Computed values

titanium monoaluminide (I4_1/amd), neutral titanium on the aluminum site, 36-atom cell, Ti-rich by GGA-PBEsol → defect formation energy 0.09 eV
Al3Co4Fe (P4/mmm), neutral iron on the aluminum site (site 1 of 2), 32-atom cell, from the pure elements by MACE-MPA-0 (machine-learned potential) → defect formation energy 1.30 eV